- MoO₂Cl₂ on unpassivated, bare Al(111), coverage 0.91 × 10¹⁴ cm⁻², molecular state: rev-vdW-DF2 (remark: partly dissociated, with a bond stretched by over 18%; at best metastable, as a reacted form is lower in r2SCAN+rVV10) shortest interfacial Mo-Al bond, adsorbate Mo to substrate Al 2.50 Å